Calculated properties

amorphous InGaZnO4 of low density (4.75 g/cm³), O atom (bonded to 3 In and 1 Ga; to 2 In and 1 Ga without the defect; 3.49 Å from the defect) at interstitial H (charge +1; as a hydroxyl; nearest metals Zn at 2.4 Å, Ga at 2.5 Å, Ga at 2.6 Å, In at 2.8 Å and In at 3.0 Å) by HSE06 on r2SCAN geometries (remark: such values missed their lab check; a learned potential made the glass; includes a lasting rearrangement of the glass) → NQCC C_Q for ¹⁷O -3.32 MHz
amorphous SiO$_2$ with 4.1 OH/nm², reaction O-H* + (O)2AlEt* → (O)3Al* + C2H6 (later ligand exchange; following O-H* + AlEt3 → O-AlEt2* + C2H6 and then O-H* + O-AlEt2* → (O)2AlEt* + C2H6; the grafted Al is bonded to two O of the surface), lateral cell area of 1.45 nm² by HSE06-D3(BJ)//r2SCAN+rVV10 (remark: not checked against measurements; may be largely strain; one patch of a glass that a learned potential made) → reaction energy ΔE$_r$ to the isolated products 0.96 eV